Computed values

1. orthorhombic Ag1 Cl4 K3 (space group Cmmm): GW (G0W0@HSE06) calculated band gap 6.05 eV
2. Na3Nb2BiO9 (space group P-3m1): B3PW91 calculated band gap 3.53 eV
3. Mg2Sn2P3As (space group C2), +1.5% biaxial strain in the (001) plane: HSE calculated band gap 1.77 eV
4. tetragonal Au1 Y2 Zn1 (space group P4/mmm): rMS-RPBEl calculated band gap 0.00 eV
5. hexagonal Hf1 N1 Zr2 (space group P6_3/mmc): HSE calculated band gap 0.00 eV
6. rhombohedral Ge3 S5 Se1 (space group R3): HISS calculated band gap 1.48 eV
7. monoclinic Al2 N4 Sc1 Y1 (space group C2/m), +4.5% biaxial strain in the (001) plane: RS-DDH calculated band gap 1.67 eV
8. Mn3GaN (space group P4/mmm): PBEsol+DMFT (remark: not the ground state) calculated band gap 0.00 eV
9. orthorhombic C1 Nb2 Si1 (space group Imm2), on the lattice of W2CSi: HSE calculated band gap 0.00 eV
10. monoclinic C1 N3 Zr4 (space group Pm), on the lattice of Nb4CN3: HISS+SOC calculated band gap 0.00 eV
11. ZrRh2Cu (space group Fm-3m), on the lattice of NbRh2Cu: PBEsol+DMFT calculated band gap 0.00 eV
12. tetragonal Ag1 Ba1 Ga3 (space group I-4m2), on the lattice of BaMgGa3: r²SCAN+rVV10 calculated band gap 0.00 eV